Calculated properties

Task: estimate the r²SCAN+SOC result for triclinic WRu2 (P-1).
Answer: density of states within about 0.2 eV of the Fermi level 0.723 states/eV per atom

Q: What does HSE give for trigonal TaHfS3Se (P3m1) (keeping the VHfS3Se lattice)?
A: The density of states within about 0.2 eV of the Fermi level is 0.336 states/eV per atom.

Task: estimate the r²SCAN result for 211 MAX phase Ta2AlC.
Answer: density of states within about 0.2 eV of the Fermi level 0.316 states/eV per atom

Q: What does r²SCAN-L give for tetragonal Zr2TiAu (P4/mmm) (-0.8% isotropic strain within the (100) plane)?
A: The density of states within about 0.2 eV of the Fermi level is 0.912 states/eV per atom, the mean Fermi velocity is 2.549 10⁵ m/s, the energy relative to the unstrained cell is 1.744 meV/atom and the mean in-plane stress, positive in tension is -1.473 GPa.

Q: What does TPSS give for tetragonal Zr2RuIn (P4/mmm) (at 8 GPa)?
A: The density of states within about 0.2 eV of the Fermi level is 0.777 states/eV per atom and the mean Fermi velocity is 2.823 10⁵ m/s.

Q: What does TPSS give for orthorhombic Ti4N (Cmmm)?
A: The density of states within about 0.2 eV of the Fermi level is 0.699 states/eV per atom.

Task: estimate the HSE result for RhIn2 (P4/mmm) (remark: doubtful).
Answer: density of states within about 0.2 eV of the Fermi level 0.386 states/eV per atom

Task: estimate the SCAN result for trigonal TiZrTaSe6 (P3m1) (+1.5% biaxial strain in (0001), no Poisson relaxation).
Answer: density of states within about 0.2 eV of the Fermi level 0.382 states/eV per atom

Q: What does HSE give for monoclinic PdNb2Se6 (C2/m) (keeping the PdNb2S6 lattice)?
A: The density of states within about 0.2 eV of the Fermi level is 0.133 states/eV per atom.

Q: What does HSE give for hexagonal strontium disilicide (P63/mmc)?
A: The density of states within about 0.2 eV of the Fermi level is 0.238 states/eV per atom.

Task: estimate the GGA-PBEsol result for Sn2P2TeSe (Imm2).
Answer: density of states within about 0.2 eV of the Fermi level 0.414 states/eV per atom

Q: What does GGA-PBEsol give for Ga2NP (P3m1) (remark: doubtful: the average over energy may be far from the value at the Fermi level itself, and can even change the other way)?
A: The density of states within about 0.2 eV of the Fermi level is 0.086 states/eV per atom.

Task: estimate the TPSS result for tetragonal Zn2Cu (P4/nmm) (-1.2% isotropic strain within the (001) plane).
Answer: density of states within about 0.2 eV of the Fermi level 0.215 states/eV per atom

Q: What does LDA give for Si3Ge2Sn (P3m1) (-1.6% uniaxial strain along [0001])?
A: The density of states within about 0.2 eV of the Fermi level is 0.055 states/eV per atom.

Q: What does SCAN+rVV10 give for La2SnSe (R-3m)?
A: The density of states within about 0.2 eV of the Fermi level is 0.397 states/eV per atom and the mean Fermi velocity is 3.662 10⁵ m/s.

Task: estimate the r²SCAN+SOC result for orthorhombic LaPdGa2Si (Imm2).
Answer: density of states within about 0.2 eV of the Fermi level 0.243 states/eV per atom

Q: What does GGA-PBEsol give for Z-phase TaCrN (P4/nmm) (+1.5% biaxial strain in the (001) plane, other dimensions held)?
A: The density of states within about 0.2 eV of the Fermi level is 0.382 states/eV per atom, the energy relative to the unstrained cell is 13.01 meV/atom and the mean in-plane stress, positive in tension is 12.10 GPa.

Q: What does HSE give for cubic Mn3CdN (Pm-3m) (remark: not the ground state)?
A: The density of states within about 0.2 eV of the Fermi level is 0.206 states/eV per atom, the spin polarisation near the Fermi level is 68.47 %, the shear modulus (Hill average) is 61.35 GPa, the Young's modulus (Hill average) is 151.9 GPa, the elastic constant C11 is 159.5 GPa and the elastic constant C12 is 65.34 GPa.

Task: estimate the HSE result for α-VIr (-0.5% strain applied along the [100] axis).
Answer: density of states within about 0.2 eV of the Fermi level 0.143 states/eV per atom, energy relative to the unstrained cell 0.513 meV/atom and uniaxial stress, positive in tension -2.355 GPa

Q: What does r²SCAN give for Nb2Ni (I4/mcm)?
A: The density of states within about 0.2 eV of the Fermi level is 1.101 states/eV per atom.

Task: estimate the HISS+SOC result for Si2GeSn (P3m1) (-2% biaxial strain in the (10-10) plane).
Answer: density of states within about 0.2 eV of the Fermi level 0.044 states/eV per atom

Task: estimate the OFR2 result for MoO2I2 (C2/c) (at 2 GPa).
Answer: density of states within about 0.2 eV of the Fermi level 0.140 states/eV per atom

Task: estimate the GGA-PBEsol result for tetragonal Mo5NbRh2 (P-4m2) (keeping the Ta5NbRh2 lattice).
Answer: density of states within about 0.2 eV of the Fermi level 1.380 states/eV per atom

Task: estimate the HSE result for tetragonal Ti2HfBi (P4/mmm).
Answer: density of states within about 0.2 eV of the Fermi level 0.626 states/eV per atom, mean Fermi velocity 3.362 10⁵ m/s, shear modulus (Hill average) 59.53 GPa, Young's modulus (Hill average) 153.0 GPa, elastic constant C11 163.2 GPa and elastic constant C12 125.1 GPa

Task: estimate the HSE12s result for LaScP2 (P4/mmm) (on the lattice of LaYP2).
Answer: density of states within about 0.2 eV of the Fermi level 0.034 states/eV per atom

Q: What does v2-sregTM give for hcp silver (+2% biaxial strain in (11-20), no Poisson relaxation)?
A: The density of states within about 0.2 eV of the Fermi level is 0.286 states/eV per atom and the mean Fermi velocity is 13.46 10⁵ m/s.

Task: estimate the MS2 result for tetragonal HfCuAl5 (P4/mmm).
Answer: density of states within about 0.2 eV of the Fermi level 0.479 states/eV per atom

Q: What does BLYP give for tetragonal Ti3BC3 (P4/mmm)?
A: The density of states within about 0.2 eV of the Fermi level is 0.300 states/eV per atom.

Task: estimate the SG4 result for tetragonal BaRhIrGa2 (I-4m2).
Answer: density of states within about 0.2 eV of the Fermi level 0.317 states/eV per atom, shear modulus (Hill average) 43.20 GPa, Young's modulus (Hill average) 109.7 GPa, elastic constant C11 158.9 GPa, elastic constant C12 61.16 GPa and elastic constant C13 52.36 GPa

Task: estimate the rVV10 result for rhombohedral In3N2 (R-3m).
Answer: density of states within about 0.2 eV of the Fermi level 0.170 states/eV per atom, shear modulus (Hill average) 44.61 GPa, Young's modulus (Hill average) 114.7 GPa, elastic constant C11 169.8 GPa, elastic constant C12 63.24 GPa and elastic constant C13 42.10 GPa

Q: What does r²SCAN+SOC give for tetragonal Ti4IrAg (P4/mmm)?
A: The density of states within about 0.2 eV of the Fermi level is 0.489 states/eV per atom.

Q: What does r²SCAN-L give for tetragonal Ir3In2Al (P4/mmm)?
A: The density of states within about 0.2 eV of the Fermi level is 0.327 states/eV per atom.